Simulation summary

| Formula | Symmetry | Case | Functional | Remark | ¹⁷O quadrupole coupling constant [MHz] | Atomic spin population (Voronoi partitioning) [electrons] |
|---|---|---|---|---|---|---|
| HfO2 | Pca21 | Sc on Hf's site next to Ta on Hf's site, charge +1, spin 1/2, about C1 symmetry, nucleus: O with 3 Hf at 2.04 to 2.15 Å, 2.75 Å from the atom with the most spin | r2SCAN on HSE06 geometries | the electron may be partly the host's own | 2.19 | 0.028 |
| MgO | Fm-3m | Sc on Mg's site, charge 0, spin 1/2, about D4h symmetry, nucleus: O with 6 Mg at 2.10 to 2.11 Å, 3.64 Å from the atom with the most spin, mean of 8 alike | r2SCAN on HSE06 geometries | a mean over unlike nuclei or directions; another electronic state than HSE06's; not a gapped ground state in this method | 0.09 | 0.002 |
| alpha-Al₂O₃ | - | complex formed by a Cu interstitial defect and N incorporated on the O sublattice, charge -1, spin 1/2, about C1 symmetry, nucleus: O with 3 Al at 1.82 to 1.88 Å and 1 Cu at 2.01 Å, 2.53 Å from the atom with the most spin | r2SCAN on HSE06 geometries | this charge is never the stable one | 1.97 | 0.123 |
| monoclinic ZrO2 | P21/c | C on O's site next to N on O's site, charge 0, spin 1/2, on the O site with 4 Zr at a mean 2.21 Å and the O site with 3 Zr at a mean 2.09 Å, about C1 symmetry, nucleus: O with 3 Zr at 2.06 to 2.14 Å, 4.95 Å from the atom with the most spin | r2SCAN on HSE06 geometries | this charge is never the stable one | -0.84 | 0.011 |
| ZrHfO₄ | Pc | complex formed by the Zr vacancy and W incorporated on the Hf sublattice, polar orthorhombic phase, Hf and Zr in alternate (001) planes, charge -1, spin 1/2, about C1 symmetry, nucleus: O with 2 Hf at 2.16 to 2.29 Å, 2 Zr at 2.18 to 2.27 Å and 1 O at 2.22 Å, 2.22 Å from the atom with the most spin | r2SCAN on HSE06 geometries | this charge is never the stable one | -2.52 | 0.176 |